the gas-phase dissociation CuI2 → CuI + I | B2GP-PLYP-D3(BJ)//ωB97X-D3(BJ) (remark: not checked against measurements; the double hybrid and the other functionals disagree) | BDE at 0 K: 0.70 eV
gas-phase oxidative addition Rh(C2H4)(acac) + CH3CH2I → Rh(C2H4)(C2H5)(acac)I, acac: acetylacetonate | PW6B95-D3(BJ)//ωB97X-D3(BJ) (remark: the same calculation in ωB97M-V missed its lab check on activation energies; backside and radical paths weren't searched) | activation enthalpy at 298 K relative to the separated reactants on the singlet surface: -31.3 kJ mol⁻¹
aqueous [Pb(HO2)(H2O)4]⁺, roughly square pyramidal, singlet, ligand bound by 1 O, protonated at O; ligand, in any protonation state: peroxide | ωB97M-V/SMD//B3LYP-D4 with no outer waters | Wiberg bond order of the Pb–O bond to the ligand: 0.48 | lowest Pb–O(H2O) WBI: 0.15 | largest Wiberg index between lead and any aqua ligand: 0.21
amorphous multicomponent oxide with In, Ga and Zn cations in a mole ratio of 1:3:2, Zn atom (neighbours O at 1.92, 1.94, 1.95 and 2.08 Å; nearest metal Zn at 2.80 Å; 2.45 Å from the defect) at interstitial H (charge 0; as H on metal; nearest metals Zn at 1.9 Å, Zn at 2.5 Å, Ga at 2.5 Å, Zn at 2.7 Å and Ga at 3.0 Å) | HSE06 on r2SCAN geometries (remark: a learned potential made the glass; the structure isn't a minimum in HSE06; the isotropic part lacks core polarization; this form is never the stable one in HSE06) | Fermi contact term a_iso for ⁶⁷Zn: -10.3 MHz | zinc-67 principal hyperfine parameter A of smallest magnitude: -9.6 MHz | principal ⁶⁷Zn hyperfine coupling constant of intermediate magnitude: -10.7 MHz | ⁶⁷Zn hyperfine tensor eigenvalue of greatest magnitude: -10.8 MHz
surface decomposition of SiHBr* to SiBr* + H* on the Si termination of tetragonal-phase WSi2(112) | r2SCAN+rVV10//rev-vdW-DF2 (remark: not checked against measurements; the surface itself rearranges) | reaction energy with each species adsorbed separately: -0.22 eV
Zn(C2H5)2Cl* → Zn(C2H5)Cl* + C2H5* on Ru(0001) | harmonic transition-state theory on rev-vdW-DF2 (remark: this method missed its lab check on barriers; a reactant or product has no intact minimum; further bonds break past the saddle) | log10 of the forward rate constant in s⁻¹ at 200 °C: 12.2 | log10 of the forward rate constant in s⁻¹ at 300 °C: 12.4 | log10 of the forward rate constant in s⁻¹ at 400 °C: 12.5
am-InGaZnO4, Zn atom (neighbours O at 2.00, 2.01, 2.03, 2.03 and 2.17 Å; nearest metal In at 3.04 Å; 2.41 Å from the defect) at interstitial H (charge +1; as a hydroxyl; nearest metals Zn at 2.3 Å, Zn at 2.4 Å, Zn at 2.5 Å, In at 2.5 Å and In at 2.7 Å) | DFT (r2SCAN) (remark: not checked against measurements; a learned potential made the glass; without the cell's charged background, about 0.2 eV higher per unit of positive charge; with the core hole its sign may differ) | Zn 1s binding energy shift in the initial-state approximation, relative to the Zn mean in the pristine film: -0.21 eV | initial-state zinc 1s core-electron binding energy minus that of the same atom without the defect: 0.24 eV
La2Zn5Sn [Cmcm], r²SCAN meta-GGA geometry, axes labelled b, c, a from longest to shortest | r2SCAN + Boltzmann transport with a constant mean free path (remark: this method missed its lab check; the mean Hall coefficient's sign depends on the scattering that is assumed; the bands' parts of the mean Hall coefficient nearly cancel, so unequal scattering could change even its sign; so anisotropic that a polycrystal's value can lie far from the mean) | weak-field ordinary Hall coefficient at 295 K with the magnetic field along the a axis: -3.71 ×10⁻¹⁰ m³/C | ordinary RH at 295 K (H ∥ b, low-field limit, negative if electron-like): 3.19 ×10⁻¹⁰ m³/C | ordinary part of the weak-field Hall coefficient at 295 K for H//c (RH < 0 if electron-like): -0.181 ×10⁻¹⁰ m³/C | directionally averaged low-field Hall coefficient R0 at T = 295 K: -0.235 ×10⁻¹⁰ m³/C
ZrCp(NMe2)3 adsorbed on Ir(111), with a quarter layer of O in fcc hollows (2×2), molecular adsorption, coverage 0.98 nm⁻² | r2SCAN+rVV10 (remark: not checked against measurements) | adsorbate binding energy Eb (more negative = stronger binding): -2.47 eV
N2/fluorinated β-Ga2O3(010) (F_t 2.9 nm⁻², F_br 8.7 nm⁻²), molecular adsorption, coverage 0.73 nm⁻² | r2SCAN+rVV10 (remark: the surface is metastable, as it has a lower form) | shortest N_ads–Ga_surf bond distance: 2.26 angstrom | largest Δr(N–N) upon adsorption: -0.002 angstrom
clean silicon (001) 2×1 surface with SB steps of the rebonded type, reaction PH3(g) → PH2* + H* (dissociative adsorption) at two neighbouring rebonded atoms at a step's foot (bare Si and bare Si), 4.73 nm² supercell | rev-vdW-DF2//r2SCAN+rVV10 (remark: r2SCAN+rVV10 missed its lab check on barriers; other bonds change too; the steps were kept buckled, though a level form with spins is lower in some methods) | activation barrier from the adsorbed state: 0.22 eV | TS energy vs. separated reactants: -0.95 eV
gas-phase dissociative ionization e⁻ + MoO2Cl(OEt) → MoO2Cl⁺ + OEt + 2 e⁻ | B2GP-PLYP-D3(BJ)//ωB97X-D3(BJ) (remark: not checked against measurements; a structure keeps a stray imaginary mode) | reaction threshold energy from thermochemistry at 0 K: 13.46 eV
a-SiO2 with a surface OH coverage of 4.1 per nm², 1,2,4-triazole adsorbed, surface cell area 1.45 nm² | r2SCAN+rVV10 (remark: not checked against measurements; one patch of a glass that a learned potential made; the slab has a lower form) | E_ads of the molecule (negative = bound): -1.26 eV
adsorbate-free Mo (110) facet, C atom (bonded to 3 H and C; C-C 1.53 Å) of intact adsorbed ZnEt2, areal coverage of 0.89 per square nanometer | PBEsol ΔSCF on r2SCAN+rVV10 geometries (remark: not checked against measurements; at best metastable, as a reacted form is lower; a charge-transfer final state, so the main line may lie higher) | C 1s BE shift referenced to C with 3 H and one C as bonded neighbours in diethyl zinc vapour, after addition of the adsorbate-free substrate's work function: -1.31 eV
amorphous indium-gallium oxide (1:5 In:Ga), O atom (bonded to 3 Ga; 3.05 Å from the defect) (the higher in shift of 2 such) at an O vacancy (charge 0; the missing O was bonded to 3 Ga; nearest metals Ga at 1.5 Å, Ga at 1.6 Å, Ga at 2.3 Å, In at 3.1 Å and Ga at 3.4 Å) | DFT (r2SCAN) (remark: not checked against measurements; a learned potential made the glass; with the core hole its sign may differ) | O 1s binding energy shift in the initial-state approximation, relative to the O mean in the pristine film: 1.03 eV | initial-state oxygen 1s core-electron binding energy minus that of the same atom without the defect: 0.37 eV
amorphous multicomponent oxide with In, Ga and Zn cations in a mole ratio of 2:1:2, Zn atom (bonded to 4 O; 2.49 Å from the defect) at an O vacancy holding two H (charge 0; as two H on metals; the missing O was bonded to 3 In and 1 Ga; nearest metals Ga at 1.9 Å, In at 2.3 Å, In at 2.6 Å, In at 2.6 Å and Ga at 3.3 Å) | HSE06 on r2SCAN geometries (remark: such values missed their lab check; a learned potential made the glass) | ⁶⁷Zn quadrupole coupling C_Q (eQV_zz/h): 29.1 MHz
pristine monoclinic ZrO2(-111), C atom (bonded to H, 2 C and Hf; one of 5 alike) of intact adsorbed HfCp(NMe2)3, areal coverage of 0.75 per square nanometer | HSE06 ΔSCF on r2SCAN+rVV10 geometries (remark: its lab check passed, but had no case like this) | binding energy Eb of the carbon 1s level with respect to the vacuum level of the surface without adsorbates (calibrated to one measured line): 289.59 eV
amorphous Si3N4 film surface with NH2 and NH site densities of 4.3 and 4.3 nm⁻², respectively, MoO2Cl2 adsorbed on a full inhibitor layer of butylamine (bound by BuNH2 → C4H11N*; 1.7 per nm²), less one molecule per cell,, surface cell area 1.16 nm² | transition-state theory on r2SCAN+rVV10 (remark: not checked against measurements; one patch of a glass that a learned potential made; the slab has a lower form; with estimated vibrations) | activation energy for molecular desorption from the Arrhenius equation at 400 °C: 1.54 eV | lg(A/s⁻¹) for desorption of the undissociated molecule, T = 400 °C: 17.3 | log10 of the rate constant for non-dissociative desorption in s⁻¹ at 250 °C: 2.4 | log10 of the rate constant for non-dissociative desorption in s⁻¹ at 400 °C: 5.7 | log10 of the rate constant for non-dissociative desorption in s⁻¹ at 550 °C: 7.8
F on O's site in amorphous In-Zn oxide (In:Zn = 5:1), at an O site originally bonded to Zn at 2.07 Å, In at 2.16 Å, In at 2.19 Å, In at 2.33 Å | DD-PBE0 (remark: a learned potential made the glass; not checked against measurements; one site in one model; includes a lasting rearrangement of the glass) | transition level ε(-/+) measured down from the CBM: -0.89 eV
rhombohedral BaTiO3 [R3m], interstitial K | DD-RSH-CAM (remark: this charge state isn't settled) | K–O nearest-neighbour bond length for charge +1: 2.21 angstrom | K–O nearest-neighbour bond length for charge 0: 2.23 angstrom
reaction 13 NiSi(s) + Ni(CO)4(g) → 7 Ni2Si(s) + 2 SiO2(s) + 4 SiC(s) | RPBE//rev-vdW-DF2 (remark: this method missed its lab check, putting depositions too far uphill) | electronic contribution to the reaction energy: -9.43 eV | reaction free energy ΔG(T = 200 °C, pi = 1 bar for each gas): -7.69 eV | reaction free energy ΔG(T = 300 °C, pi = 1 bar for each gas): -7.36 eV | reaction free energy ΔG(T = 400 °C, pi = 1 bar for each gas): -7.01 eV
a-HfO2 with a surface OH coverage of 6.7 per nm², reaction O-[C3H7Cl2Si]* + HfCp(NMe2)3 → O-Hf(C5H5)(NMe2)2* + [C3H7Cl2Si]NMe2* (HfCp(NMe2)3 = (cyclopentadienyl)tris(dimethylamido)hafnium) at a full inhibitor layer of trichloro(propyl)silane (bound by Si(nPr)Cl3 + H* → SiC3H7Cl2* + HCl; 2.5 per nm²), less one molecule per cell,, lateral cell area 1.19 nm², under 10 Pa of gas | transition-state theory on optB88-vdW//r2SCAN+rVV10 (remark: not checked against measurements; one patch of a glass that a learned potential made; other bonds change too; with estimated vibrations) | log₁₀ of the net reaction rate per surface site (s⁻¹) at 150 °C, side reactions ignored: -18.7 | log₁₀ of the net reaction rate per surface site (s⁻¹) at 250 °C, side reactions ignored: -16.0 | log₁₀ of the net reaction rate per surface site (s⁻¹) at 350 °C, side reactions ignored: -14.5
InGaZnO4 (R3m) with Ta on 11.1% of the Ga sites (1.4×10²¹ cm⁻³), crystal with Ga and Zn in separate layers, periodic array of neutral dopants, at the undoped r2SCAN lattice, no spin-orbit coupling | DFT (r2SCAN) (remark: not checked against measurements) | mean energy of the second-lowest Ta d level in the conduction band (above the valence band edge): 4.31 eV | bottom of the second-lowest Ta d level in the conduction band (above the valence band edge): 3.98 eV | top of the second-lowest Ta d level in the conduction band (above the valence band edge): 4.70 eV | filling of the second-lowest Ta d level in the conduction band: 0.0 % | share on Ta of the second-lowest Ta d level in the conduction band: 58 %
Al2O3 (aluminum oxide) [R-3c], cleavage on the (11-20) plane, corundum phase, O termination on both faces, interlayer spacing 0.54 Å at the cleavage plane | DFT (r2SCAN) | areal density of broken bonds: 22.4 per nm² | longitudinal elastic constant normal to the plane: 505 GPa
the gas-phase dissociative electron attachment e⁻ + NiBr(NH2) → NiBr⁻ + NH2 | r2SCAN-D4//ωB97X-D3(BJ) (remark: not checked against measurements; a ground state's spin is unsure) | reaction threshold energy from thermochemistry at 0 K: 1.70 eV
gaseous CoCl2(SMe2), name: dichloro(dimethyl sulfide)cobalt | ωB97M-V//ωB97X-D3(BJ) (remark: not checked against measurements; a ground state's spin is unsure) | IP_ad: 9.10 eV
the gas-phase reaction SbMe → Sb + Me | PBE0-D3(BJ) | BDE at 298 K: 209.3 kJ mol⁻¹ | ΔS(298 K, 1 bar) for the reaction: 111 J/(mol K)
elementary step SiH3CH3* + * → SiH2CH3* + H* on Cu(111) | optB88-vdW//rev-vdW-DF2 (remark: not checked against measurements) | reaction energy with each species adsorbed separately: -0.35 eV
SiO2/4H-SiC structure with polar interfaces, Si atom (bonded to 3 O at 1.62 to 1.65 Å; 1.4 Å from the defect's centre; 4.6 Å into the amorphous SiO2 from the interface at the C face (000-1) of 4H-SiC) at an O vacancy (charge 0; 3.8 Å into the amorphous SiO2 from the interface at the C face (000-1) of 4H-SiC) in a stack | HSE06 ΔSCF (remark: atoms' shifts narrowly missed their lab check; one small model of the interface; the frozen core made Si's shifts 12% too large in test molecules; includes this model's interface dipole) | Si 2p CLS vs. the mean BE inside defect-free 4H-SiC: 2.04 eV
CaF2 [Fm-3m], interstitial Ti | DD-RSH-CAM (remark: a lower state may be missing; the guest may have taken a host atom's site; this method missed its lab check on levels) | zero-phonon line for hole capture in charge state +2: 6.75 eV | Franck-Condon shift dFC for capture of a hole by a center of charge +2: 2.62 eV | emission peak energy for radiative hole capture in charge state +2: 4.13 eV | PL FWHM (300 K, hole capture, initial charge +2): 1.01 eV
gaseous InMe2(SH), name: dimethyl(sulfanyl)indium | ωB97M-V//ωB97X-D3(BJ) | E(cation//cation) − E(cation//neutral): -0.64 eV
As dangling bond (backed by one As, one Ga and one In) with added OH near the interface of Al2O3 on As-terminated In0.5Ga0.5As(001), top interface Al2O3/In0.5Ga0.5As(001) with As termination, no. 1, 0.9 Å on the In0.5Ga0.5As side | DFT (r2SCAN) (remark: one site in one model; one charge is only metastable; a lower structure may be missing; the passivant doesn't stay bonded at the defect; the defect moves or rebonds away from this site; the same calculation in HSE06 missed its lab check) | defect transition level (-1/-2) above EV of In0.5Ga0.5As: 0.26 eV